GGA-PBEsol gives the band of the symmetric Ru-C stretch of CH bonded to two C and Ru (one mode per cell) at the reacting site after the step O-H* + Ru(EtCp)2 → O-Ru(EtCp)* + EtCpH on hydroxylated α-Al$_{2}$O$_{3}$(0001) (15.3 bridging OH/nm²) (cell area 1.4 nm²) (remark: such values missed their lab check in r2SCAN+rVV10; the product may have lower forms; less sure, as it couples to atoms that were held) a harmonic wavenumber of 437 cm-1. RPBE at r²SCAN's lattice predicts that Mg on Si's site next to P on C's site in 4H-SiC in P63mc (4H polytype, charge -1, C3v symmetry, local vibrational mode: the 3rd highest of 5, mostly of atoms other than the defect's Mg, 2-fold degenerate, in a phonon gap) (remark: its lab check passed, but had no case like this) has a harmonic wavenumber of 711 cm-1.